Calculated properties

| formula | case | method | remark | result |
|---|---|---|---|---|
| amorphous HfO2 surface bearing 6.7 OH groups per nm² | reaction O-H* + Hf(NMe2)4 → O-Hf(NMe2)3* + HNMe2 (Hf(NMe2)4 = tetrakis(dimethylamido)hafnium) at a full inhibitor layer of dichlorodimethylsilane (bound by SiMe2Cl2 + H* → SiC2H6Cl* + HCl; 3.3 per nm²), less one molecule per cell,, 1.19 nm² cell | r²SCAN+rVV10 | not checked against measurements; one patch of a glass that a learned potential made; the top may be a constrained point on the way into the layer | transition-state energy (relative to the separated reactants) -0.38 eV; activation barrier (from the adsorbed state) 0.37 eV; shift of the transition-state energy by the inhibitor (inhibited less uninhibited surface, each at its best site) 1.67 eV |
| pristine W(110) | reaction Zr(NMe2)4 → Zr(NMe2)3* + NMe2* (Zr(NMe2)4 = tetrakis(dimethylamido)zirconium) at a full inhibitor layer of aniline (bound by aniline → C6H6N* + ½ H2; 2.7 per nm²), 1.48 nm² cell | r²SCAN+rVV10 | not checked against measurements; an unconfirmed saddle | transition-state energy (relative to the separated reactants) 1.06 eV; activation barrier (from the adsorbed state) 2.08 eV; shift of the transition-state energy by the inhibitor (inhibited less uninhibited surface, each at its best site) 4.78 eV |
| pristine Ru(0001) | reaction RuO4 → RuO3* + O* at a full inhibitor layer of acetic acid (bound by AcOH → C2H3O2* + ½ H2; 7.6 per nm²), 1.57 nm² cell | optB88-vdW//r²SCAN+rVV10 | not checked against measurements; from a constrained structure, not a true saddle; the inhibitors move aside, over an unknown barrier; the top may be a constrained point on the way into the layer | transition-state energy (relative to the separated reactants) 0.10 eV; shift of the transition-state energy by the inhibitor (inhibited less uninhibited surface, each at its best site) 4.66 eV |
| pristine TiN(100) | reaction GaMe3 → C3H8Ga* + H* (by C-H scission, on the surface's metal atoms; GaMe3 = trimethylgallium) at a full inhibitor layer of aniline (bound by aniline → C6H6N* + ½ H2; 4.5 per nm²), 1.78 nm² cell | r²SCAN+rVV10 | not checked against measurements; from a constrained structure, not a true saddle | transition-state energy (relative to the separated reactants) 1.44 eV; activation barrier (from the adsorbed state) 1.94 eV; shift of the transition-state energy by the inhibitor (inhibited less uninhibited surface, each at its best site) 1.17 eV |